First-principles data

Within DD-PBE0 on HSE06 geometries, Au on Mg's site in MgO (Fm-3m) (charge +2, spin 1/2, about D4h symmetry, nucleus: Mg with 6 O at 2.04 to 2.11 Å, 4.29 Å from the atom with the most spin, mean of 2 alike) (remark: the isotropic part lacks core polarization) is found to have a ²⁵Mg isotropic hyperfine coupling constant of -2.55 MHz and a ²⁵Mg axial hyperfine parameter b (A∥ = a + 2b) of -0.68 MHz.